Sc3Pd2NiSn3 (P31m, trigonal) by HSE06 → DOS near EF (about ±0.4 eV) 0.250 states/eV per atom
Ti4Nb3Pd (Pmmm, orthorhombic), neutral missing Nb atom (v(Nb)) (14-fold site), cell size N_atoms = 32 by PBEsol → DOS near EF (about ±0.4 eV) 1.392 states/eV per atom
Zr3S2Te4 (P3m1, trigonal) by v2-sregTM → DOS near EF (about ±0.4 eV) 0.266 states/eV per atom
Pd2F5 (P-1, triclinic), neutral missing F atom (v(F)) (site 3 of 5), cell size N_atoms = 28 by r2SCAN → DOS near EF (about ±0.4 eV) 0.451 states/eV per atom